DFT results

At the r2SCAN+D3(BJ) level, a neutral H interstitial in MgCu2O4 (I41/amd) (28-atom cell) (remark: doubtful: the moment doesn't fit the electron count, so bands are partly filled on this k-mesh) shows a net μ_spin per cell of 0.725 Bohr magnetons and a maximum site-projected spin moment of 0.300 Bohr magnetons.
At the optB86b-vdW level, magnesium substituting for titanium (Mg(Ti)) in LN-type TiZnO₃ (25% Mg-doped) shows a net μ_spin per cell of 1.996 Bohr magnetons and a maximum site-projected spin moment of 0.330 Bohr magnetons.